Calculated properties

When AgSnGaF6 [P312] (at 5 GPa) is calculated with r²SCAN (remark: without LO-TO splitting), the highest phonon wavenumber at q = 0 (without LO–TO splitting) is 539 cm⁻¹. We ran PBEsol on intermetallic AgAuSn₂ [P4/mmm] (remark: without LO-TO splitting) and found that its highest phonon wavenumber at q = 0 (without LO–TO splitting) is 113 cm⁻¹.